DFT results

interstitial Ir in organosilicate glass (SiCOH), CH3/Si = 1/3, net charge +1, mean of the cells by r2SCAN+rVV10 on r2SCAN geometries (remark: not checked against measurements; the glass is a bond-switching model; a saddle is unconfirmed; a lower path may be missing; an electronic state is unsure) → barrier to migrate 10 Å from its lowest site 4.25 eV
excess K atom in non-crystalline HfSiO4, net charge +1, mean of the cells by r2SCAN meta-GGA (remark: not checked against measurements; a learned potential made the glass; a lower path may be missing) → barrier to migrate 10 Å from its lowest site 2.78 eV